crystal; space group; system; theory; result
Cu6GaAl; Pmm2; (001) surface; RPBE; "RPBE-calculated hydrogen adsorption energy ΔE_H* -0.02 eV; CH3 adsorption energy using the revised PBE functional of Hammer, Hansen and Nørskov 0.84 eV; ΔE(*H) − ΔE(*CH3) (GGA-RPBE) -0.86 eV"
tetragonal neptunium ruthenium silicide (NpRu2Si2); I4/mmm; (001) surface; RPBE; "RPBE-calculated hydrogen adsorption energy ΔE_H* 0.22 eV; CO adsorption energy using the revised PBE functional of Hammer, Hansen and Nørskov -1.09 eV; ΔE(*H) − ΔE(*CO) (GGA-RPBE) 1.30 eV"